Simulation summary

HgLaCsS<sub>3</sub> (space group Cmcm) by HSE => calculated band gap 2.96 eV
Y4IrAg (space group F-43m), 193Ir Mössbauer spectrum by r²SCAN => isomer shift against Ir metal (Ir) 2.73 mm/s
Pd<sub>2</sub>Ta (space group Immm) by r²SCAN => resistivity times mean free path along worst axis 19.2 ×10⁻¹⁶ Ω m²
Pd<sub>6</sub>NiTi (space group P4/mmm) by r²SCAN + SOC => orbital moments (spins along c, Ni) 0.082 μB, orbital moments (spins along a, Ni) 0.096 μB
RuCoLa<sub>2</sub>Ge<sub>2</sub> (space group P-4m2) by r²SCAN => mean Bader charge (La) 1.24 e, mean Bader charge (Co) -0.30 e, mean Bader charge (Ru) -0.73 e, mean Bader charge (Ge) -0.73 e
CrKO<sub>3</sub>Cl (space group P2<sub>1</sub>/c) by r²SCAN => bulk modulus 16 GPa
ScPTe (space group Pmmn) by r²SCAN+rVV10 => colour CIELAB (L*) 65, colour CIELAB (a*) 8, colour CIELAB (b*) -9, colour CIELAB (C*) 12
Rh<sub>2</sub>MnTi (space group P4/mmm) by r²SCAN => volume 14.3 Å³/atom
CoCd<sub>2</sub>Br<sub>6</sub> (space group P-31m) by r²SCAN+U+rVV10 shifted to the HSE06 gap => refractive index at 589 nm (across c) 2.06, refractive index at 589 nm (along c) 2.01
HgLiI (space group Cmcm) by r²SCAN+rVV10 shifted to the HSE06 gap => refractive index at long wavelengths 2.17, electronic permittivity 4.73, refractive index at 589 nm 2.35, birefringence at long wavelengths 0.464, birefringence at 589 nm 0.650, onset of direct absorption at 1 per μm 3.28 eV
Al<sub>3</sub>Au<sub>3</sub>La (space group Pmmn) by r²SCAN => interband ε2 (0.5 eV) 92, interband ε2 (0.75 eV) 52, interband ε2 (1 eV) 35, interband ε2 (1.25 eV) 30, interband ε2 (1.5 eV) 20, interband ε2 (2 eV) 16
Na<sub>3</sub>P<sub>3</sub>O<sub>6</sub>N<sub>3</sub>H<sub>3</sub>·H<sub>2</sub>O (space group C2) by r²SCAN + SOC => valence spin splitting 0.00 meV, conduction spin splitting 0.00 meV